First-principles data

Within HISS, a pair made of gallium substituting for silicon and interstitial hydrogen in α-quartz silica (M<sub>tot</sub> = 1 μ_B at q = -1, M<sub>tot</sub> = 0 μ_B at q = -2, metastable state at q = -1) (remark: one charge is never the lowest (negative U); the pair isn't bound at some charges) is found to have a generalized coordinate change ΔQ, charge states -1/-2 of 4.43 amu^½ Å and a largest atom displacement on changing charge state, -1/-2 of 0.68 Å.
V_O near the a-ZrO<sub>2</sub>/a-Al<sub>2</sub>O<sub>3</sub> interface (3.0 Å from interface 1 in a-Al<sub>2</sub>O<sub>3</sub>, coordinated by 3 Al) was studied in hybrid DFT (HSE06) (remark: one site in one model; the glass itself may hold the carrier; not converged with the cell's size; a lower structure may be missing; this method missed its lab check; includes rebonding), where its offset ΔQ of the potential energy minima in the configuration coordinate diagram, +2/0 equals 14.8 amu^½ Å.
A pair made of cadmium substituting for gallium and a nitrogen monovacancy in gallium nitride (spin state with total moment 0 μB for defect charge +2 and 1 μB for defect charge +1) was studied in DD-r2SCAN (remark: one charge is never the lowest (negative U)), where its generalized coordinate change ΔQ, charge states +2/+1 equals 4.59 amu^½ Å and its largest atom displacement on changing charge state, +2/+1 equals 0.31 Å.
Within HISS, P on Al's site in α-Al2O3 (R-3c) (net spin 1 μB at charge -1 and 0 μB at charge -2) is found to have a generalized coordinate change ΔQ, charge states -1/-2 of 3.76 amu^½ Å and a largest atom displacement on changing charge state, -1/-2 of 0.53 Å.
Tellurium substituting for oxygen in monoclinic gallium oxide (at the O site with 3 Ga neighbors (average distance 1.91 Å), spin moment 0 μB in the +4 charge state and 1 μB in the +3 charge state) was studied in DD-r2SCAN (remark: the same atoms are lower as another defect; one charge is never the lowest (negative U); an unsure charge correction), where its generalized coordinate change ΔQ, charge states +4/+3 equals 5.98 amu^½ Å and its largest atom displacement on changing charge state, +4/+3 equals 0.83 Å.
Within DD-r2SCAN, rhenium substituting for gallium in monoclinic IGZO (P2/m) (ordered-cation model, N↑ − N↓ equivalent to 0 μB at q = +4 and 1 μB at q = +3) (remark: an unsure charge correction) is found to have a generalized coordinate change ΔQ, charge states +4/+3 of 4.77 amu^½ Å and a largest atom displacement on changing charge state, +4/+3 of 0.42 Å.
Within DFT (r2SCAN), Mn on Hf's site in HfZrO4 (Pc) (net spin 4 μB at charge -1 and 5 μB at charge -2) is found to have a generalized coordinate change ΔQ, charge states -1/-2 of 2.65 amu^½ Å and a largest atom displacement on changing charge state, -1/-2 of 0.19 Å.
Nitrogen substituting for oxygen in monoclinic hafnium oxide (O site with 3 Hf ligands, mean bond length 2.08 Å, net spin moment 0 μB when the charge is +3 and 1 μB when it is +2, metastable geometry at charge +2) was studied in hybrid DFT (HSE06) (remark: one charge is never the lowest (negative U)), where its generalized coordinate change ΔQ, charge states +3/+2 equals 5.32 amu^½ Å and its largest atom displacement on changing charge state, +3/+2 equals 0.81 Å.
Within DD-r2SCAN, interstitial Si in β-Si3N4 (P63/m) (net spin 1 μB at charge -3 and 0 μB at charge -4, in a metastable form at charge -3) (remark: an unsure charge correction) is found to have a generalized coordinate change ΔQ, charge states -3/-4 of 1.88 amu^½ Å and a largest atom displacement on changing charge state, -3/-4 of 0.20 Å.
A pair made of a monovacancy and interstitial fluorine in silicon (spin state with total moment 0 μB for defect charge +1 and 1 μB for defect charge 0) was studied in DD-r2SCAN, where its generalized coordinate change ΔQ, charge states +1/0 equals 4.42 amu^½ Å and its largest atom displacement on changing charge state, +1/0 equals 0.43 Å.
Cl on C's site in 4H-SiC (P63mc) (on the hexagonal site of C, net spin 0 μB at charge +3 and 1 μB at charge +2, in a metastable form at charge +3) was studied in HISS, where its generalized coordinate change ΔQ, charge states +3/+2 equals 1.44 amu^½ Å and its largest atom displacement on changing charge state, +3/+2 equals 0.25 Å.
Within hybrid DFT (HSE06), interstitial H near the interface of Al2O3 on As-terminated In0.5Ga0.5As(001) (1.6 Å into the In0.5Ga0.5As from interface 2, the lower As-terminated (001) face of In0.5Ga0.5As against Al2O3, bonded to 1 As at charge +1, bonded to 1 As at charge -1) (remark: one site in one model; one charge is only metastable; its depth differs with its charge; this method missed its lab check; includes rebonding) is found to have an offset ΔQ of the potential energy minima in the configuration coordinate diagram, +1/-1 of 14.9 amu^½ Å.
H_i near the a-Hf<sub>0.5</sub>Zr<sub>0.5</sub>O<sub>2</sub>/a-SiO<sub>2</sub> interface (within amorphous Hf<sub>0.5</sub>Zr<sub>0.5</sub>O<sub>2</sub>, 0.1 Å off interface 1, attached to 1 O in charge state q = +1, to 1 Hf in charge state q = -1) was studied in hybrid DFT (HSE06) (remark: one site in one model; includes a wider rearrangement of the stack; not converged with the cell's size; its depth differs with its charge; this method missed its lab check; includes rebonding), where its offset ΔQ of the potential energy minima in the configuration coordinate diagram, +1/-1 equals 24.6 amu^½ Å.
Within hybrid DFT (HSE06), interstitial hydrogen in tetragonal hafnium silicate (I4<sub>1</sub>/amd) (spin state with total moment 1 μB for defect charge 0 and 0 μB for defect charge -1) (remark: one charge is never the lowest (negative U)) is found to have a generalized coordinate change ΔQ, charge states 0/-1 of 2.91 amu^½ Å and a largest atom displacement on changing charge state, 0/-1 of 0.67 Å.
A vacancy of Zr in monoclinic ZrO2 (P21/c) (net spin 0 μB at charge -2 and 1 μB at charge -3, in a metastable form at charge -3) was studied in DFT (r2SCAN) (remark: one charge is never the lowest (negative U)), where its generalized coordinate change ΔQ, charge states -2/-3 equals 6.98 amu^½ Å and its largest atom displacement on changing charge state, -2/-3 equals 1.16 Å.
Within DD-r2SCAN, interstitial tungsten in zinc blende Si<sub>0.5</sub>Ge<sub>0.5</sub> (chemically ordered alloy, total spin moment of 1 μ_B in the +1 charge state and 0 μ_B in the 0 charge state) is found to have a generalized coordinate change ΔQ, charge states +1/0 of 1.52 amu^½ Å and a largest atom displacement on changing charge state, +1/0 of 0.08 Å.
Within hybrid DFT (HSE06), interstitial O near the interface of amorphous SiO2 on amorphous InGaZnO4 (model 2) (1.1 Å into the amorphous InGaZnO4 from interface 2, bonded to 2 In + 1 Zn at charge +2, bonded to 2 In + 1 Zn at charge -2) (remark: one site in one model; the glass itself may hold the carrier; the defect moves or rebonds away from this site; not converged with the cell's size; this method missed its lab check; includes rebonding) is found to have an offset ΔQ of the potential energy minima in the configuration coordinate diagram, 0/-2 of 17.4 amu^½ Å.
Within hybrid DFT (HSE06), H_i close to the Si(001)–HfO<sub>2</sub> boundary (0.9 Å into the Si from interface 1, the upper (001) face of Si against HfO2, bonded to 1 O at charge +1, bonded to 1 Si at charge -1) (remark: one site in one model; one charge is only metastable; this method missed its lab check; includes rebonding) is found to have an offset ΔQ of the potential energy minima in the configuration coordinate diagram, 0/-1 of 10.5 amu^½ Å.
an N vacancy near the interface of Si<sub>3</sub>N<sub>4</sub> deposited on the polar faces of Al<sub>0.25</sub>Ga<sub>0.75</sub>N (interface 2, Al<sub>0.25</sub>Ga<sub>0.75</sub>N (000-1) (N face)/amorphous Si<sub>3</sub>N<sub>4</sub>, d = 1.8 Å into the Si<sub>3</sub>N<sub>4</sub>, site bonded to 3 Si atoms) was studied in hybrid DFT (HSE06) (remark: one site in one model; this method missed its lab check; includes rebonding), where its offset ΔQ of the potential energy minima in the configuration coordinate diagram, +1/-1 equals 9.1 amu^½ Å.
A germanium self-interstitial in germanium (spin state with total moment 0 μB for defect charge +2 and 1 μB for defect charge +1) was studied in hybrid DFT (HSE06) (remark: one charge is never the lowest (negative U)), where its generalized coordinate change ΔQ, charge states +2/+1 equals 10.73 amu^½ Å and its largest atom displacement on changing charge state, +2/+1 equals 0.95 Å.